DFT results

## (101)-oriented α-cristobalite SiO₂ with a single-silanol surface concentration of 4.9 × 10¹⁴ cm⁻², C atom (in a molecule with no bond to the surface; bonded to 2 H, N and C) of intact adsorbed (3-aminopropyl)triethoxysilane, adsorbed at a surface density of 0.61 × 10¹⁴ per cm²
r2SCAN+rVV10 results
shortest C-H bond distance: 1.09 Å
length of the longest carbon–hydrogen bond: 1.10 Å
d(C–N): 1.47 Å
length of the C–C bond: 1.52 Å
vertical position with respect to the top non-H surface atom prior to adsorption: 2.8 Å